DFT results

When the monoclinic W-Ni compound WNi (001) surface [No. 11] is calculated with RPBE, the E_ads(H) from RPBE is -0.547 eV. We ran RPBE on the orthorhombic niobium molybdenum boride NbMo3B4 (001) surface [No. 38] (slab: large) and found that its E_ads(H) from RPBE is -0.74 eV. When the tetragonal In2AsP (112) surface [No. 115] is calculated with RPBE, the E_ads(H) from RPBE is 0.31 eV. When the (210) surface of TmPt [Pnma] (slab: large) is calculated with RPBE, the E_ads(H) from RPBE is -0.32 eV, the ΔE_CO* (RPBE) is -0.751 eV and the RPBE-calculated ΔE_ads(H) − ΔE_ads(CO) is 0.43 eV. When the (201) surface of B20 CoSi [P213] is calculated with RPBE, the E_ads(H) from RPBE is -0.45 eV. When C15 CaPt2 [Fd-3m] is calculated with RPBE (remark: −0.57 eV on another face), the E_ads(H) from RPBE is -0.89 eV. We ran RPBE on the (110) surface of Zr3Ru5Si2 [P4/mbm] (slab: large) and found that its E_ads(H) from RPBE is -0.836 eV. We ran RPBE on the rhombohedral yttrium zirconium nitride YZr3N4 (01-18) surface [No. 166] and found that its E_ads(H) from RPBE is -0.21 eV, its E_ads(N) from RPBE is 0.60 eV and its hydrogen adsorption energy minus nitrogen adsorption energy calculated with the RPBE functional is -0.81 eV. When orthorhombic scandium zirconium nitride ScZr2N3 [No. 71] is calculated with RPBE, the E_ads(H) from RPBE is 0.00 eV. We ran RPBE on the (110) surface of Heusler Co2MnGa [Fm-3m] and found that its E_ads(H) from RPBE is -0.75 eV, its ΔE_OH* (RPBE) is -0.54 eV and its RPBE-calculated ΔE_ads(H) − ΔE_ads(OH) is -0.22 eV. When the (001) surface of Ni3In6Pb [Pmmn] (slab: large) is calculated with RPBE, the E_ads(H) from RPBE is 0.16 eV, the E_ads(S) from RPBE is -0.78 eV and the hydrogen adsorption energy minus sulfur adsorption energy calculated with the RPBE functional is 0.94 eV. When the orthorhombic Sr-Sn compound SrSn (010) surface [No. 63] is calculated with RPBE, the E_ads(H) from RPBE is 0.18 eV, the E_ads(S) from RPBE is -1.48 eV and the hydrogen adsorption energy minus sulfur adsorption energy calculated with the RPBE functional is 1.66 eV.